{"compound": "cubic gallium monoarsenide", "system": "point defect N_{i}, charge 0, C2v symmetry, local vibrational mode: the 2nd highest of 3", "method": "PBEsol at r2SCAN's lattice", "harmonic vibrational frequency (64-site supercell, single k-point) [cm^-1]": 650}
{"compound": "diffusion of the pair of substitutional Sn and a vacancy on Si sites along the (211) twin boundary in C11b MoSi2", "method": "r2SCAN meta-GGA", "remark": "not checked against measurements", "migration barrier Em, [1-20] direction [eV]": 2.17, "migration barrier Em, [21-5] direction [eV]": 2.17, "lowest-direction migration energy relative to bulk [eV]": 1.31}
{"compound": "the transition state for diffusion of C into the Si-terminated ZrSi2(021) surface", "system": "axes c < a < b, 1.6 C atoms/nm², between its most stable site up to 2.58 Å deep and that 2.58 to 5.16 Å deep", "method": "rev-vdW-DF2", "vibrational wavenumber of C in the frozen host (lower of two modes normal to the path) [cm^-1]": 433, "larger of the two carbon normal-mode frequencies transverse to the reaction path with the host immobilized [cm^-1]": 792}
{"compound": "amorphous mixed oxide of indium, gallium and zinc in the atomic proportions 2:1:2", "system": "Zn atom (bonded to 4 O at 1.94 to 2.05 Å) (the lower in coupling of 2 such), no defects, quench #5", "method": "HSE06 on r2SCAN geometries", "remark": "such values missed their lab check; a learned potential made the glass", "⁶⁷Zn NQCC (C_Q) [MHz]": 13.7}
{"compound": "a-In-Zn-O (cation ratio In:Zn = 1:1)", "system": "O atom (bonded to 4 In; 3.99 Å from the defect) at interstitial H (charge +1; as a hydroxyl; nearest metals Zn at 2.2 Å, In at 2.6 Å, In at 2.7 Å, In at 2.7 Å and In at 2.9 Å)", "method": "LAK on r2SCAN geometries", "remark": "such values missed their lab check; a learned potential made the glass", "¹⁷O quadrupole coupling constant (C_Q) [MHz]": 2.62}
{"compound": "bare TiSi2 (001) substrate (C54 phase)", "system": "Cl atom (bonded to Mo, and to Ti of the surface; one of 4 alike) of intact adsorbed MoCl5, surface concentration Γ = 0.64 nm⁻²", "method": "RPBE ΔSCF on r2SCAN+rVV10 geometries", "remark": "not checked against measurements; the thin slab distorts; the surface is metastable, as it has a lower form; at best metastable, as a reacted form is lower", "Cl 2p3/2 binding energy shift relative to Cl bonded to H in gas-phase HCl (work function of the adsorbate-free surface added) [eV]": -5.17}
{"compound": "hydroxylated wurtzite ZnO(0001), with 5.6 bridging OH per nm²", "system": "recoil ejection of Zn from the surface, Zn atom 2.37 Å below the topmost atom, with 4 Zn-O bonds to the surface, recoil along the outward surface normal, 1.08 nm² cell, 0 K", "method": "RPBE on r2SCAN geometries", "remark": "not checked against measurements", "energy required to fully detach neutral Zn without re-optimisation of any atomic positions [eV]": 5.80}
{"compound": "2H-aluminium nitride", "system": "(S_{N} + Ti_{Al}) complex, charge 0, spin 1, about C3v symmetry, nucleus: Al with 4 N at 1.89 to 1.93 Å, 4.35 Å from the atom with the most spin", "method": "HSE06 hybrid DFT", "remark": "the isotropic part lacks core polarization", "²⁷Al Fermi contact coupling A_iso [MHz]": -2.24, "b(²⁷Al) = (A∥ − A_iso)/2 [MHz]": -0.04}